We ran r2SCAN+rVV10 on LaBiTe<sub>3</sub> in R-3m and found that its energy of formation is -1.0 eV per atom.
When ScOBr in Pmmn is calculated with vdW-DF3-opt2, the energy of formation is -2.9 eV per atom.
When Ba<sub>6</sub>O<sub>5</sub>(OH)<sub>2</sub> in P1 is calculated with r2SCAN, the energy of formation is -2.5 eV per atom.
We ran r2SCAN on Ca<sub>4</sub>Ga<sub>3</sub> in P4/mmm and found that its energy of formation is -0.4 eV per atom.
When YbPSO7 in P1 is calculated with r2SCAN, the energy of formation is -2.3 eV per atom.
When K<sub>13</sub>Fe<sub>4</sub>O<sub>17</sub> in P1 is calculated with r2SCAN+U, the energy of formation is -1.5 eV per atom.
When V<sub>2</sub>PtC in P6<sub>3</sub>/mmc is calculated with r2SCAN, the energy of formation is -0.6 eV per atom.
We ran r2SCAN+U on Ba2MnRhO6 in Fm-3m and found that its energy of formation is -2.1 eV per atom.
We ran r2SCAN on Ca<sub>2</sub>CuO<sub>3</sub> in Immm and found that its energy of formation is -2.4 eV per atom.
We ran r2SCAN+rVV10 on MgPtTe<sub>2</sub>Br<sub>2</sub> in P-3m1 and found that its energy of formation is -1.0 eV per atom.
When RbBe2(BO3)F2 in R32 is calculated with HSE06, the energy of formation is -3.0 eV per atom.
We ran r2SCAN+U on Ni<sub>5</sub>MnO<sub>8</sub> in C2/m and found that its energy of formation is -1.3 eV per atom.
We ran r2SCAN on Os<sub>2</sub>Si in Fm-3m and found that its energy of formation is 0.2 eV per atom.
When Na<sub>2</sub>InBi in Fm-3m is calculated with r2SCAN, the energy of formation is -0.3 eV per atom.
We ran r2SCAN on Be<sub>2</sub>BPN<sub>4</sub> in I-42m and found that its energy of formation is -1.1 eV per atom.
We ran r2SCAN on Na<sub>12</sub>BaSr<sub>4</sub> in P-6m2 and found that its energy of formation is 0.0 eV per atom.
We ran HSE06 on full-Heusler Li<sub>2</sub>CaSn and found that its energy of formation is -0.6 eV per atom.
We ran r2SCAN+rVV10 on LiAgBi<sub>2</sub>Se<sub>4</sub> in P-3m1 and found that its energy of formation is -0.6 eV per atom.
We ran r2SCAN+rVV10 on Fe4Br2Cl13 in P1 and found that its energy of formation is -1.0 eV per atom.
We ran PBE on Bi<sub>2</sub>TiO<sub>5</sub> in Cmc2<sub>1</sub> and found that its energy of formation is -1.9 eV per atom.
When Fe<sub>4</sub>CoNi<sub>2</sub>Ir in P4/mmm is calculated with r2SCAN, the energy of formation is -0.1 eV per atom.
When MnTiN2 in P3m1 is calculated with r2SCAN, the energy of formation is -1.2 eV per atom.
When TaN in I4/mcm is calculated with r2SCAN, the energy of formation is -0.9 eV per atom. Experimentally, TaN (phase not stated) has a formation enthalpy of -252.3 kJ/mol (298 K).
We ran PBE on Ti<sub>5</sub>W<sub>4</sub>Os<sub>3</sub>Cu<sub>6</sub> in P4mm and found that its energy of formation is -0.3 eV per atom.